Simulation summary

WC run on ordered KCl0.5Br0.5(110) (P4/mmm), thickness t = 13.1 Å (remark: doubtful: it includes the strain energy of another functional's geometry) finished: γ_surf = 0.11 J m⁻²
DFT-PBEsol run on rutile-type manganous fluoride(001), thickness t = 8.3 Å (remark: not the ground state) finished: γ_surf = 0.61 J m⁻²
PET-MAD-S 1.6 (machine-learned potential) run on WRuO4(100) (Cmmm), thickness t = 13.6 Å finished: γ_surf = 1.51 J m⁻²
DFT-PBE run on MoSiC2(11-20) (P63mc), thickness t = 4.7 Å finished: γ_surf = 1.71 J m⁻²
DFT-PBEsol run on rock-salt lead monotelluride(110), thickness t = 9.2 Å finished: γ_surf = 0.32 J m⁻²
DFT-PBEsol run on PtNi2Si6(11-20) (P-3m1), thickness t = 7.9 Å (remark: doubtful: it includes the strain energy of another functional's geometry) finished: γ_surf = 1.33 J m⁻²
EAM (force field) run on Mg3Cu5 (Amm2), (010) surface, 6.0 Å film finished: γ_surf = 1.17 J m⁻²
PET-OMat-S (machine-learned potential) run on Ti3NbN4 (I4/mmm), (100) surface, 4.3 Å film finished: γ_surf = 1.06 J m⁻²
DFT-PBE run on rutile hafnium(IV) oxide(110), thickness t = 10.4 Å finished: γ_surf = 1.11 J m⁻²
DFT-PBE run on CsCl-type AlNi(110), thickness t = 16.4 Å finished: γ_surf = 1.57 J m⁻²
DFT-PBE run on HfNbO4(001) (I41/a), thickness t = 5.2 Å finished: γ_surf = 0.80 J m⁻²
DFT (LDA) run on aluminum(III) oxide(11-20) (R-3), thickness t = 7.3 Å (remark: doubtful: it includes the strain energy of another functional's geometry) finished: γ_surf = 2.23 J m⁻² [experimental value: Al2O3 (phase not stated): mean surface energy = 0.905 J/m² (polycrystal)]
DFT-r2SCAN run on Li5Sn2 (R-3m), (0001) surface, 13.2 Å film (remark: doubtful: it includes the strain energy of another functional's geometry) finished: γ_surf = 0.81 J m⁻²
revPBE run on IrCoSi2 (P21), (100) surface, 9.1 Å film (remark: doubtful: it includes the strain energy of another functional's geometry) finished: γ_surf = 2.18 J m⁻²
DFT (LDA) run on Pt2Mo-type VNi2 (Immm), (110) surface, 8.1 Å film (remark: doubtful: it includes the strain energy of another functional's geometry) finished: γ_surf = 3.03 J m⁻²
PW91 run on ordered CdS0.8Se0.2(11-20) (R3m), thickness t = 8.3 Å (remark: doubtful: it includes the strain energy of another functional's geometry) finished: γ_surf = 0.39 J m⁻²